K8MnGa4Al3O16(OH)4 in No. 1 / HSE06 / calculated band gap 1.76 eV
HfNi3B2 in No. 191 / r²SCAN / calculated band gap 0.00 eV
Cs4BaI6 in No. 167 / HSE06 / calculated band gap 4.83 eV
NaGdCr4S8 in No. 31 / HSE06 / calculated band gap 1.17 eV
ordered Sn0.5Ge0.5Se0.5S0.5 in No. 11 / HSE06 / calculated band gap 1.28 eV
ZnGe2(NH3)2(CH3)2SeS3 in P1 / HSE06 / calculated band gap 3.15 eV
MgVSi2O6 in No. 15 / r2SCAN+U / calculated band gap 2.78 eV
BiMo2O7(O3) in No. 11 / HSE06 / calculated band gap 3.20 eV